Computed values

Within r²SCAN, CaThB2N2 in Amm2 is found to have a magnetic moment of 0.00 μB/atom.

Within r²SCAN, CuHgS2 in I-42d is found to have a smallest principal value of ħω_p of 3.27 eV, a fraction of incident solar radiation absorbed by a flat surface of 56 % and a T_vis (daylight, 200 nm thick film) of 21 %.